Simulation summary

Crystal & Space group & Case & Method & Remark & Formation energy [eV] \\
\hline
tetragonal TlI & I4/mmm, #139 & neutral vacancy on the I sublattice, +1% biaxial (001) strain, 32-atom supercell, I-rich conditions & DFT-LDA & doubtful: it includes the strain energy of another functional's geometry & 3.16 \\
MoTi & Pm-3m & neutral Ti-on-Mo antisite, 32-atom cell, Mo-rich & PET-OMat-S (machine-learned potential) & - & -0.01 \\